## SnLiS2 (11-20) surface (R-3m), 9.4 Å film
r2SCAN+SOC results
density of states within about 0.2 eV of the Fermi energy: 0.169 states/eV per atom